{"compound": "As substituting for Si at the Σ3 (112)[1-10] symmetric tilt grain boundary in diamond-cubic Si", "system": "substituting on the most open Si site, charge 0, one solute atom per 1.45 nm²", "method": "r2SCAN meta-GGA", "remark": "not checked against measurements; a carrier is delocalized, so it depends on the cell's size", "segregation energy relative to a substitutional site in bulk Si (negative = favorable segregation) [eV]": 0.04}